rev-vdW-DF2 predicts that atomic Al on Al-precovered Rh(211) (5.6 Al/nm²) (1.07 nm² cell) has a d_min(Al–Rh), adsorbate Al to surface Rh of 2.46 Å and a shortest Al-Al bond length at the adsorbate/surface interface of 2.89 Å.